Simulation summary

TASK predicts that H_i near the Si₃N₄/Al₀.₂₅Ga₀.₇₅N interface, both polar faces of Al₀.₂₅Ga₀.₇₅N (within amorphous Si₃N₄, 5.4 Å from interface 2, where it meets the (000-1) nitrogen face of Al₀.₂₅Ga₀.₇₅N, attached to 1 N at charge +1 versus 1 Si at charge -1) (remark: one site in one model; one charge is only metastable; includes a wider rearrangement of the stack; not converged with the cell's size; the same calculation in HSE06 missed its lab check) has a transition level above valence band of Al0.25Ga0.75N (+1/0) of 4.18 eV.